Computed values

| Crystal | Symmetry | Theory | Remark | Result |
|---|---|---|---|---|
| single Cu adatom on Ta(110) with 0.25 ML Ag substituted into the top layer | - | transition-state theory on RPBE with r2SCAN+rVV10's prefactor | not checked against measurements; the added element's arrangement is assumed; the prefactor is assumed, and may be tenfold off | rate per path of exchange with a surface atom (25 °C) 29 s⁻¹; rate per path of exchange with a surface atom (100 °C) 4300 s⁻¹; rate per path of exchange with a surface atom (250 °C) 1.3e+06 s⁻¹; rate per path of exchange with a surface atom (400 °C) 3e+07 s⁻¹ |
| rhodium dioxide | P42/mnm | RPBE//rev-vdW-DF2 | not checked against measurements; open d shells are described poorly without a U | harmonic enthalpy of formation at 298 K (from solid Rh and O2 gas at 1 bar) -0.593 eV/atom |